orthorhombic intermetallic VPd2Zn (Cmmm) was studied in r2SCAN+SOC, where its density of states within about 0.4 eV of the Fermi energy equals 0.647 states/eV per atom.
Within GGA-PBEsol, hexagonal CSi5 (P-6m2) (uniaxially strained by -3% along [1-100]) is found to have a density of states within about 0.4 eV of the Fermi energy of 0.164 states/eV per atom, a strain energy per atom of 6.122 meV/atom and a σ_uniaxial (tensile > 0) of -4.150 GPa.
Within PBEsol+D3, tetragonal intermetallic Ag4CuAu3Bi4 (I-42m) is found to have a density of states within about 0.4 eV of the Fermi energy of 0.318 states/eV per atom.
Within GGA-PBEsol, tetragonal ordered TiGe0.5Si1.5 (P4/nmm) is found to have a density of states within about 0.4 eV of the Fermi energy of 0.806 states/eV per atom.
Within BLYP, tetragonal intermetallic CrMoPt4 (P4/mmm) is found to have a density of states within about 0.4 eV of the Fermi energy of 0.893 states/eV per atom.
Within HSE, rhombohedral intermetallic Ba2Ni (R-3m) is found to have a density of states within about 0.4 eV of the Fermi energy of 0.535 states/eV per atom.
monoclinic AlAs2Ga2N (Cm) was studied in r2SCAN+D3(BJ)-ATM, where its density of states within about 0.4 eV of the Fermi energy equals 0.075 states/eV per atom.
Within r²SCAN, tetragonal Zr2Sb (zirconium antimonide) (P4/nmm) is found to have a density of states within about 0.4 eV of the Fermi energy of 0.635 states/eV per atom and a maximum zone-centre vibrational frequency of the computational cell of 274.1 cm^-1.